Computed values

B2GP-PLYP-D3(BJ)//ωB97X-D3(BJ) run on electron-induced heterolysis WF4(OH) → WF4⁺ + OH⁻ in the gas phase (remark: not checked against measurements) finished: thermochemical threshold Eth(0 K) = 11.23 eV
PBE0-D3(BJ)//ωB97X-D3(BJ) run on the gas-phase dissociative ionization e⁻ + GaH(OH) → Ga(OH)⁺ + H + 2 e⁻ (remark: not checked against measurements) finished: thermochemical threshold Eth(0 K) = 10.55 eV
PBE0-D3(BJ)//ωB97X-D3(BJ) run on dissociative electron attachment to gas-phase GeCl(NH2)3 forming NH2⁻ and GeCl(NH2)2 (remark: not checked against measurements) finished: thermochemical threshold Eth(0 K) = 3.02 eV
PBE0-D3(BJ)//ωB97X-D3(BJ) run on gas-phase dissociative electron attachment e⁻ + AlEt → Al + C2H5⁻ (remark: not checked against measurements) finished: thermochemical threshold Eth(0 K) = 3.02 eV
PBE0-D3(BJ)//ωB97X-D3(BJ) run on gas-phase dissociative ionization e⁻ + Al(C5Me5)Me → AlMe + C5Me5⁺ + 2 e⁻ (remark: not checked against measurements) finished: thermochemical threshold Eth(0 K) = 8.68 eV
ωB97M-V//ωB97X-D3(BJ) run on dissociative ionization of gas-phase CoF2Cl by electron impact to give CoF2⁺ + Cl + 2e⁻ (remark: not checked against measurements) finished: thermochemical threshold Eth(0 K) = 13.12 eV
r²SCAN-D4//ωB97X-D3(BJ) run on TaHCl + Cl⁺ + 2e⁻ channel in the electron ionization of gas-phase TaHCl2 (remark: not checked against measurements; a ground state's spin is unsure) finished: thermochemical threshold Eth(0 K) = 18.36 eV
B2GP-PLYP-D3(BJ)//ωB97X-D3(BJ) run on gas-phase ion-pair dissociation e⁻ + MgI(NH2) → Mg(NH2)⁺ + I⁻ + e⁻ (remark: not checked against measurements) finished: thermochemical threshold Eth(0 K) = 7.70 eV
ωB97M-V//ωB97X-D3(BJ) run on gas-phase dissociative electron attachment e⁻ + AlMe2(GeH3) → AlMe(GeH3)⁻ + CH3 (remark: not checked against measurements) finished: thermochemical threshold Eth(0 K) = 1.99 eV
B2GP-PLYP-D3(BJ)//ωB97X-D3(BJ) run on gas-phase ion-pair dissociation e⁻ + MnOF → MnF⁺ + O⁻ + e⁻ (remark: not checked against measurements) finished: thermochemical threshold Eth(0 K) = 10.40 eV
B2GP-PLYP-D3(BJ)//ωB97X-D3(BJ) run on gas-phase dissociative ionization e⁻ + CrO2HEt → CrO2Et⁺ + H + 2 e⁻ (remark: not checked against measurements) finished: thermochemical threshold Eth(0 K) = 11.20 eV
r²SCAN-D4//ωB97X-D3(BJ) run on gas-phase dissociative ionization e⁻ + MoCpCl(CO) → MoCpCl + CO⁺ + 2 e⁻ (remark: not checked against measurements) finished: thermochemical threshold Eth(0 K) = 15.59 eV